Compound	Symmetry	Case	Method	Remark	E_form [eV]
Ca2Pt4CuGe3	P-4m2	neutral V(Pt) defect (site 3 of 3), 30-atom simulation cell, with respect to the elemental phases	r²SCAN	-	1.55
RhCo3Sb12	R-3	neutral Co(Sb) defect (next to 2 Co), 32-atom simulation cell, with respect to the elemental phases	r²SCAN+rVV10	doubtful: it includes the strain energy of another functional's geometry	3.13